{"compound": "BaSr2Ca15", "space_group": "C2/m", "method": "MACE-MPA-0 (machine-learned potential)", "formation energy [eV per atom]": 0.0}
{"compound": "Zr4CN3", "space_group": "Pm-3m", "system": "C_i^{0} defect, 32-atom cell, from the pure elements", "method": "PET-MAD-S 1.6 (machine-learned potential)", "formation energy [eV]": 4.1}
{"compound": "rhombohedral BN", "system": "sheet, 1 layer", "method": "r²SCAN+rVV10", "cleavage energy [J/m²]": 0.4}
{"compound": "TiPdSi", "space_group": "F-43m", "system": "(110) surface, 4.1 Å film", "method": "WC", "calculated band gap [eV]": 0.2}